Calculated properties

At the r2SCAN with HSE06 band edges level, a magnesium vacancy defect (v(Mg)) in BaMg3C4O12 in No. 155 (in the growth that favours it most) (remark: further charges may be stable) shows an E_f(q = +2, EF = E_VBM) of 3.86 eV, an E_f(q = +1, EF = E_VBM) of 4.28 eV, an E_f(q = -1, EF = E_VBM) of 3.94 eV and an E_f(q = -2, EF = E_VBM) of 6.45 eV.

At the DFT-HSE06 level, a silicon-for-gallium substitution (Si(Ga)) in Ga3LaCaS7 in No. 4 (site 2a at 0.45 0.5 0.9) shows an E(+1/-1) - E_VBM of 2.65 eV and an E_CBM - E(+1/-1) of 0.68 eV.